Calculated properties

1. an O vacancy near the interface of orthorhombic HfO2(100) on amorphous SiO2, 5.7 Å into the amorphous SiO2 from interface 1, at a site bonded to 2 Si: DFT-HSE06 (remark: one site in one model; a metastable level; includes a wider rearrangement of the stack; this method missed its lab check) defect charge transition energy (+2/+1) above the valence band edge of orthorhombic HfO2 3.07 eV, trap depth ε(+2/+1) below the o-HfO2 CBM 2.96 eV, thermodynamic transition level ε(+2/+1) relative to the valence band maximum of amorphous SiO2 3.54 eV, (+2/+1) charge transition level below the CBM of amorphous SiO2 3.93 eV, defect charge transition energy (+1/0) above the valence band edge of orthorhombic HfO2 1.83 eV, trap depth ε(+1/0) below the o-HfO2 CBM 4.20 eV